First-principles data

Q: What does RPBE//rev-vdW-DF2 give for chlorine-assisted abstraction CH3CH2OH* + Cl* → CH3CH2O* + HCl* on Mo(110) precovered with 8.0 Cl per nm² (simulation cell of 1.12 nm² in the surface plane) (remark: the layer rearranges into a higher form than its reference, and a lower one may exist; the barrier may be too high, as the path starts above the reactants' lowest state)?
A: The E_TS − E_IS, with the reactants adsorbed separately as the initial state is 1.30 eV.

Q: What does r2SCAN+rVV10//rev-vdW-DF2 give for the reaction Cu(acac)2* + H* → Cu(acac)* + Hacac* on Al/Cu-terminated θ-CuAl2(101) (Hacac: acetylacetone (enol), acac: acetylacetonate) (remark: the same calculation in rev-vdW-DF2 missed its lab check; the path may rise further; the barrier may be far too high, as the path may not begin at the reactant's lowest pose; only an estimate, as no saddle converged)?
A: The E_TS − E_IS, with the reactants adsorbed separately as the initial state is 1.50 eV.

Q: What does RPBE//rev-vdW-DF2 give for the elementary step Ir(1,5-cyclooctadiene)(cyclopentadienyl)* + O* → Ir(cyclo[CCH2CH2CHCHCH2CH2CH])(cyclopentadienyl)* + OH* over Ir(211) (cod: 1,5-cyclooctadiene) (remark: an adsorbate's ring lies on the surface, and has nearly left its metal; the barrier may be far too high, as the path may not begin at the reactant's lowest pose)?
A: The E_TS − E_IS, with the reactants adsorbed separately as the initial state is 2.34 eV.

Task: estimate the r2SCAN+rVV10//rev-vdW-DF2 result for O* + HCl* → OH* + Cl* on PtSi(011) (Si termination, cell axes b < a < c) (remark: the same calculation in rev-vdW-DF2 missed its lab check; the surface itself rearranges).
Answer: E_TS − E_IS, with the reactants adsorbed separately as the initial state 0.33 eV

Task: estimate the r2SCAN+rVV10//rev-vdW-DF2 result for the reaction TiCpCl3* + SiH3* → TiCpCl2* + SiH3Cl* on Si/Ti-terminated Ti5Si3(0001) (remark: the same calculation in rev-vdW-DF2 missed its lab check; run without spin, with rev-vdW-DF2's change with spin added; the program warned about an electronic state).
Answer: E_TS − E_IS, with the reactants adsorbed separately as the initial state 2.30 eV

Task: estimate the RPBE//rev-vdW-DF2 result for the SiH4* + F* → SiH3* + HF* step on Si-terminated NbSi2(10-12) bearing a F precoverage of 16.3 atoms per nm² (simulation cell of 1.53 nm² in the surface plane) (remark: the surface itself rearranges; it may split as it lands; the layer rearranges into a higher form than its reference, and a lower one may exist; the layer has a lower arrangement that the search missed; may include a further rebuilding of the surface; only an estimate, as no saddle converged).
Answer: E_TS − E_IS, with the reactants adsorbed separately as the initial state 2.69 eV

Task: estimate the RPBE//rev-vdW-DF2 result for the reaction IrCl(CO)3* + H* → Ir(CO)3* + HCl* on Si-terminated IrSi(011) (axes b < a < c) precovered with 10.2 H per nm² (simulation cell of 1.57 nm² in the surface plane) (remark: the layer rearranges into a higher form than its reference, and a lower one may exist; only an estimate, as no saddle converged).
Answer: E_TS − E_IS, with the reactants adsorbed separately as the initial state 1.38 eV and transition-state destabilization relative to the clean surface, both energies referenced to the gas (positive = less stable) 1.37 eV

Q: What does r2SCAN+rVV10//rev-vdW-DF2 give for AlF + H → Al + HF (all species adsorbed on Al-terminated NiAl(100)) (remark: the same calculation in rev-vdW-DF2 missed its lab check; freeing the products takes more than this barrier; a much lower path may exist; probably too high; only an estimate, as no saddle converged; a reactant or product has no intact minimum)?
A: The E_TS − E_IS, with the reactants adsorbed separately as the initial state is 2.08 eV.